Simulation summary

orthorhombic CuAlSeS in I2_12_12_1, #24 was studied in HSE06, where its calculated min. direct gap equals 2.66 eV.
Within r2SCAN, tetragonal NaGaS2 in I-42d, #122 is found to have a calculated min. direct gap of 3.28 eV.
cubic Y3InO6 in Ia-3, #206 was studied in r2SCAN0, where its net magnetic moment μ equals 0.00 μ_B/atom.
Within r2SCAN+rVV10, orthorhombic KPtAg in Imma, #74 is found to have a cell volume per atom of 20.7 Å³/atom.